[HSE06 hybrid DFT] Ge3Si (space group P3m1): computed band gap Eg = 0.62 eV